| formula | symmetry | method | remark | mixing enthalpy with respect to R-3m SrGe2P2 and R-3m BaGe2P2 [meV per atom] |
|---|---|---|---|---|
| BaSrGe4P4 | P2/m | LDA (VWN) | doubtful: it includes the strain energy of another functional's geometry | 2.918 |